r2SCAN gives Sc2Mg3Ga2B8 in P-3m1 a D_calc of 3.72 g/cm^3, a signed distance to the hull of all other phases (positive above) of 145 meV/atom, an energy of cohesion of 4.88 eV per atom and an electronic density of states at the Fermi level N(E_F) of 0.37 per eV per atom.
r²SCAN+rVV10 predicts that Zn2SnSeSCl4 in Pmm2 has a computed Kane energy at the minimum direct band gap of 0.00 eV.
r2SCAN gives the (010) face of CsTlZnSiTe4 in C2/c an ionization energy of 5.42 eV.
r²SCAN+rVV10 gives PdTa2O6 in Immm a ΔE_f of -2.49 eV per atom.
r2SCAN gives Cd4InO5 in I4/m (spin-orbit: if heavy) a logarithmic average phonon frequency ω_log in r2SCAN, including any spin-orbit correction of 31.2 meV and an electron–phonon coupling constant times mean square phonon energy (r2SCAN, including any spin–orbit correction) of 345 meV².
r2SCAN predicts that Cs3Y2ScSe3S3 in Cm has a ΔE_f of -2.01 eV per atom.
r2SCAN gives SnRe2O6 in P-31m a total magnetic moment per atom of 0.00 μB per atom.
r2SCAN predicts that Ba2Sn3O8 in C2/m has a lattice thermal conductivity along the most conductive direction at 300 K (r2SCAN) of 8.08 W/(m K).
r2SCAN predicts that the (201) face of Mg2Ti3O8 in P-1 has a γ_surf of 1.23 J m⁻².
r2SCAN predicts that the (111) face of LiTl2CrF6 in Fm-3m (remark: may be polar) has a γ_surf of 0.49 J m⁻².
r2SCAN gives AsP in Fm-3m a net transport spin polarization along the majority-spin direction of 0.00 %, a lowest plasma frequency ω_p along any direction of 9.74 eV, a largest principal plasma frequency of 9.74 eV, a resistivity × mean free path (ρλ) of 7.6 10⁻¹⁶ Ω m², a best-axis ρλ product of 7.6 10⁻¹⁶ Ω m² and a ρλ along the worst axis of 7.6 10⁻¹⁶ Ω m².
r²SCAN+D4 predicts that PtTe in R-3m has a largest principal plasma frequency of 6.66 eV, a resistivity × mean free path (ρλ) of 11.6 10⁻¹⁶ Ω m², a best-axis ρλ product of 10.0 10⁻¹⁶ Ω m², a ρλ along the worst axis of 17.3 10⁻¹⁶ Ω m² and an in-plane averaged ω_p of 6.66 eV.
r2SCAN predicts that ScTi2Ru3 in Cmmm has a ΔE_f of -0.76 eV per atom.
r²SCAN+rVV10 predicts that BPH4 in Pmn21 has a D_calc of 1.23 g/cm^3, a signed distance to the hull of all other phases (positive above) of 16 meV/atom and an energy of cohesion of 3.36 eV per atom.
PBEsol predicts that Sc2PdAg in Fm-3m has a bulk modulus of 108 GPa.
r2SCAN predicts that K8TaMo7O24 in Pm-3m has a smallest principal plasma frequency ħω_p of 4.55 eV, a median-to-maximum ratio of the plasma frequencies along the three principal axes of 1, a solar absorption efficiency of a flat surface of 42 %, a daylight transmittance at a film thickness of 10 nm of 97 %, a −ε_1/ε_2 at 633 nm of 1.42 and an optical reflectance for 633 nm light of 54 %.
r2SCAN predicts that LiPdH in P4/mmm has a ΔE_f of -0.40 eV per atom.
r2SCAN predicts that SrO2 in I4/mmm has a total (electronic + ionic) dielectric constant of 12.3.
r2SCAN predicts that Rh2Te in Fm-3m has a ΔE_f of -0.22 eV per atom.
r2SCAN predicts that LiZnSCl in R3m has a shear modulus of 19 GPa and a Young modulus of 51 GPa.
PBEsol predicts that HfTa3C2N2 in P4/mmm has an average volume per atom of 10.9 A^3/atom.
r2SCAN predicts that indium oxide bromide in I4/m has an ion-clamped dielectric constant (r²SCAN) of 4.19.
r2SCAN predicts that the (100) surface of AgSi2P3 in Cmc21 has an ionization energy of 4.91 eV.
r2SCAN predicts that Mg3B4O in R-3m has a r2SCAN square-wire resistivity ρ (w = 8 nm, T = 300 K) of 18.4 μΩ-cm.
phonons at Γ and the response to a field (r²SCAN) predicts that LiZrPtIn in F-43m (temperature: 600, bands: hse06, carriers: holes, doping: 19) has a zero-frequency dielectric constant ε(0) given to AMSET of 24.9 and an effective energy of the polar optical phonons of 24 meV.
r2SCAN predicts that TiNb in Cmmm has a ΔE_f of 0.05 eV per atom.
HSE06 predicts that GaGe8As in Imm2 has a computed energy band gap of 0.68 eV.
Boltzmann equation in r²SCAN+rVV10 gives yttrium oxyselenide in P-3m1 (temperature: 300) a direction-averaged lattice thermal conductivity κ_L at 300 K from dispersion-corrected r2SCAN of 16.6 W/(m K), a smallest eigenvalue of the κ_L tensor at 300 K (r2SCAN-BTE) of 15.14 W/(m K), a ratio of κ_L in the most conductive direction to that in the least conductive at 300 K (Boltzmann transport, r²SCAN) of 1.14, an average relative linewidth ⟨Γ/ω⟩ at 300 K from the r2SCAN phonon Boltzmann equation of 1.05 % and an off-diagonal share of the lattice thermal conductivity at 300 K from r2SCAN Boltzmann transport of 0.75 %.
r²SCAN+rVV10 gives Y2SnTe4 in P4/mmm a D_calc of 5.71 g/cm^3, a signed distance to the hull of all other phases (positive above) of 178 meV/atom, an energy of cohesion of 4.27 eV per atom and an electronic density of states at the Fermi level N(E_F) of 0.20 per eV per atom.
r²SCAN+rVV10 gives InTe3 in Im-3m a D_calc of 6.69 g/cm^3, a signed distance to the hull of all other phases (positive above) of 130 meV/atom, an energy of cohesion of 2.68 eV per atom and an electronic density of states at the Fermi level N(E_F) of 0.55 per eV per atom.
r²SCAN, for the best-conducting or the mean polarisation predicts that CsCl-type IrAl (wavelength: 633, thickness: 10) (remark: above a zero of ε1 at 0.85 eV that is too damped to count) has an energy of the first plasmon for the polarisation of highest conductivity or averaged over polarisations of 21.42 eV.
r2SCAN gives Co3Ni4Zn in I4/mmm a ΔE_f of -0.02 eV per atom.